Calculated properties

compound  space group  system  theory  remark  result
HfTi2AlN  Cmcm  -  TM  -  density of states within about 0.2 eV of the Fermi level 0.504 states/eV per atom
Ni2AgAl3  P4/mmm  neutral aluminum monovacancy (VAl) (8-fold site), 24-atom host supercell, chemical potentials taken from the elemental phases  MACE-MPA-0 (machine-learned potential)  -  formation energy 2.41 eV
Cd4Zn6TeS3Se6  Pm  -  PBEsol  -  mean distance from S to its 4 nearest neighbours 2.453 Å; mean distance from Te to its 4 nearest neighbours 2.646 Å
RuRhPt2Co2Al6  I4mm  -  PBEsol  -  formation energy -0.83 eV/atom
Sr2PbO4-type Mn2GeO4  -  (010) slab, 4.6 Å slab  r2SCAN+rVV10  not the ground state  magnetic moment 1.43 μB/atom
In6GaNAs6  P1  neutral arsenic monovacancy (VAs) (site 5 of 6), calculated in a cell of 42 atoms  PBEsol  doubtful: the cells may differ in a second way, such as a distortion that only some of them made, so their differences needn't come from the stated change  mean outward shift of the defect site's first shell of neighbours -0.397 Å; largest shift of a host atom 1.326 Å
CaAu4Cd2  I4/mmm  (100) slab, 3.5 Å slab  HSE12  doubtful: it includes the strain energy of another functional's geometry  surface energy 0.99 J/m2
HfZrAg  P4/nmm  -  PBEsol  -  formation energy -0.05 eV/atom
CaZnPtGe2  I-4m2  calcium-site titanium (TiCa), site fraction 1/5  HSE06  -  density of states within about 0.4 eV of the Fermi level 0.230 states/eV per atom
Cs3KAg2Sb2  Pm  -  EV93  -  calculated band gap 1.43 eV
CsNa2Bi  P-3m1  neutral sodium monovacancy (VNa) (11-fold site), 32-atom host supercell, chemical potentials taken from the elemental phases  r2SCAN  -  formation energy 1.55 eV
PbTi2O5  Pmmn  (100) slab, 5.6 Å slab  r2SCAN  -  ionization potential 5.57 eV
Y5AuTe4  I4/m  (001) slab, 9.1 Å slab  PBEsol  -  surface energy 0.60 J/m2
Zr3IrRhNiAl3  P3  neutral aluminum monovacancy (VAl), 27-atom host supercell, chemical potentials taken from the elemental phases  PBEsol  -  formation energy 2.94 eV
Ti8C3N4  C2/m  -  HISS  -  density of states within about 0.4 eV of the Fermi level 0.216 states/eV per atom
TaNbO5  P21/m  (010) slab, 5.7 Å slab  r2SCAN  -  electron affinity 3.71 eV